V_O + N near the interface of a-Hf0.5Zr0.5O2 on a-SiO2, 1.2 Å into the amorphous Hf0.5Zr0.5O2 from interface 1 by DFT-r2SCAN (remark: one site in one model; shallow levels aren't counted; the passivant doesn't stay bonded at the defect; the defect moves or rebonds away from this site; includes a wider rearrangement of the stack; a more oxidized form may be more stable) => stable defect charge at E_F − E_V = 0, with E_V that of a-Hf0.5Zr0.5O2 5 e, equilibrium defect charge in the n-type limit, E_F = E_C of amorphous Hf0.5Zr0.5O2 -1 e